Simulation summary

In2Hg5S8 (I-4m2) by r2SCAN => E_f -0.4 eV atom⁻¹
Pd2ZrP2 (P-3m1) by r2SCAN => E_f -0.9 eV atom⁻¹
GaPt2Mg2 (Immm) by r2SCAN => E_f -0.8 eV atom⁻¹
Re2Pr3O10 (C2/m) by r2SCAN+rVV10 => E_f -2.8 eV atom⁻¹